Calculated properties

## cubic Ti7FeN2 [Fm-3m]
DFT (PBEsol) results
remark: not the ground state
lowest optical phonon at the zone centre (negative if imaginary): -72.10 cm⁻¹

## tetragonal HfWN [P4/nmm]
BEEF-vdW results
lowest optical phonon at the zone centre (negative if imaginary): 107.8 cm⁻¹

## trigonal CsPdO6Cl [P312]
SevenNet-l3i5 (machine-learned potential) results
lowest optical phonon at the zone centre (negative if imaginary): -261.0 cm⁻¹

## orthorhombic MnRhNiGa [Pmmm]
r2SCAN meta-GGA results
lowest optical phonon at the zone centre (negative if imaginary): 134.8 cm⁻¹

## Y8Pd [P-62m]
SevenNet-l3i5 (machine-learned potential) results
lowest optical phonon at the zone centre (negative if imaginary): 39.23 cm⁻¹

## trigonal TiWAl10 [P312]
PET-OMat-S (machine-learned potential) results
lowest optical phonon at the zone centre (negative if imaginary): 135.3 cm⁻¹

## orthorhombic Sc6Ru3Pd2 [Immm]
DFT (PBEsol) results
lowest optical phonon at the zone centre (negative if imaginary): 95.87 cm⁻¹

## monoclinic Cs2UO2Cl4 [C2/m], biaxially strained by +2.25% in the (001) plane, cell otherwise fixed
r2SCAN meta-GGA results
lowest optical phonon at the zone centre (negative if imaginary): 33.74 cm⁻¹
mean electronic relative permittivity: 2.676
long-wavelength refractive index (mean over directions): 1.636
observed: unstrained Cs2UO2Cl4 (C2/m): refractive index = 1.608 (at 589 nm, least principal value)

## C6H8N2O2 [P21/c], at 6 GPa
HSE06+D3(BJ) results
lowest optical phonon at the zone centre (negative if imaginary): 78.55 cm⁻¹

## rhombohedral Li2HCl [R-3m], biaxial ε_∥ = +2%, (0001) plane
DFT (PBEsol) results
lowest optical phonon at the zone centre (negative if imaginary): 216.4 cm⁻¹

## trigonal ordered Hf0.25Zr0.75Sb0.5P0.5 [P3m1]
DFT (PBEsol) results
lowest optical phonon at the zone centre (negative if imaginary): 89.36 cm⁻¹

## tetragonal Ce2HfN2S2 [I4/mmm]
MACE-MPA-0 (machine-learned potential) results
lowest optical phonon at the zone centre (negative if imaginary): 63.91 cm⁻¹

## cubic MoCu3Te4 [P-43m]
DFT (PBEsol) results
lowest optical phonon at the zone centre (negative if imaginary): 57.33 cm⁻¹

## C18H14O2Se2 [P-1], at 2 GPa
r2SCAN+D3(BJ) results
lowest optical phonon at the zone centre (negative if imaginary): 54.04 cm⁻¹

## TaNbNi4 [P-3m1]
PET-OMat-S (machine-learned potential) results
lowest optical phonon at the zone centre (negative if imaginary): 74.94 cm⁻¹

## Ga4AlN2As3 [R3m]
PET-MAD-S 1.6 (machine-learned potential) results
lowest optical phonon at the zone centre (negative if imaginary): 50.36 cm⁻¹

## MoAg4 [I4/m]
EAM (force field) results
lowest optical phonon at the zone centre (negative if imaginary): 103.0 cm⁻¹

## Sc2SbSe [R-3m]
GAM results
lowest optical phonon at the zone centre (negative if imaginary): 122.9 cm⁻¹

## tetragonal HfNi4Zn2Ge [P4/mmm]
MACE-MPA-0 (machine-learned potential) results
remark: doubtful: it relaxed to a cell whose proportions differ from the given one's by over 8%
lowest optical phonon at the zone centre (negative if imaginary): 98.50 cm⁻¹

## monoclinic ordered Mg0.5Cd0.5Se0.75Te0.25 [C2]
PET-MAD-S 1.6+D3(BJ) (machine-learned potential) results
lowest optical phonon at the zone centre (negative if imaginary): 49.37 cm⁻¹

## ThSnS3 [P21/m]
MACE-MPA-0 (machine-learned potential) results
lowest optical phonon at the zone centre (negative if imaginary): 38.06 cm⁻¹

## tetragonal Ag2AlBSe4 [I-4]
SevenNet-l3i5 (machine-learned potential) results
lowest optical phonon at the zone centre (negative if imaginary): 30.81 cm⁻¹

## trigonal TiVCSi [P-3m1]
DFT (PBEsol) results
lowest optical phonon at the zone centre (negative if imaginary): 128.9 cm⁻¹

## monoclinic ScLu5N6 [C2/m]
DFT (PBEsol) results
lowest optical phonon at the zone centre (negative if imaginary): 112.5 cm⁻¹

## KNa4I5 [Immm]
PET-OMat-S (machine-learned potential) results
lowest optical phonon at the zone centre (negative if imaginary): 27.97 cm⁻¹

## hexagonal Cs2NbVS4 [P-6m2]
SevenNet-0 (machine-learned potential) results
lowest optical phonon at the zone centre (negative if imaginary): 30.72 cm⁻¹

## trigonal Ac2S2Te [P-3m1]
r2SCAN meta-GGA results
lowest optical phonon at the zone centre (negative if imaginary): 60.55 cm⁻¹

## monoclinic CoPt4Ni3Si4 [Pm]
SevenNet-0 (machine-learned potential) results
lowest optical phonon at the zone centre (negative if imaginary): 45.48 cm⁻¹

## trigonal CoCu [P-3m1]
EAM (force field) results
lowest optical phonon at the zone centre (negative if imaginary): 64.54 cm⁻¹

## trigonal ordered Hf0.5Ti2.5C2 [P3m1]
PET-OMat-S (machine-learned potential) results
lowest optical phonon at the zone centre (negative if imaginary): -41.12 cm⁻¹

## Na2ScH5 [P4/mmm]
PET-OMAD-S (machine-learned potential) results
lowest optical phonon at the zone centre (negative if imaginary): -423.5 cm⁻¹

## monoclinic Zn6S5Te [C2]
PET-OMat-S+D3(BJ) (machine-learned potential) results
lowest optical phonon at the zone centre (negative if imaginary): 67.76 cm⁻¹